substrate-free ultrathin film of anatase-type TiO2 (parent space group I41/amd, (101) orientation, 6 cation layers), 2×1 cell, bare, doped with 1 Sr for Ti and 1 O vacancy per 39 Å² cell, dopants in the outermost cation layer by r²SCAN+rVV10 (remark: not checked against measurements; includes a lasting rearrangement of the host) → mean effective coordination number (ECoN) of Sr 4.5, mean strontium bond length ⟨d⟩ 2.519 Å, mean Sr Bader charge 1.68 e, minimum distance between Sr and the oxygen vacancy 0.38 Å, mean change of the bond vectors well away from the dopants 0.01 Å
vacuum-separated ZrO2 (111) slab containing 6 cation planes and constructed from the non-centrosymmetric orthorhombic structure (space group Pca2_1), polar axis c, with 1 × (OH⁻ added on the positive face and H⁺ added on the negative face), doped with 1 Sr for Zr and 1 O vacancy per 46 Å² cell, dopants in the middle layers by r²SCAN+rVV10 (remark: not checked against measurements; the doped film is only metastable) → mean effective coordination number (ECoN) of Sr 7.6, mean strontium bond length ⟨d⟩ 2.494 Å, mean Sr Bader charge 1.60 e, minimum distance between Sr and the oxygen vacancy 4.13 Å, mean change of the bond vectors well away from the dopants 0.04 Å